Simulation summary

## CrLa$_{2}$SbO$_{7}$ (space group Imma)
r2SCAN+U results
site moments (Cr): 2.53 μB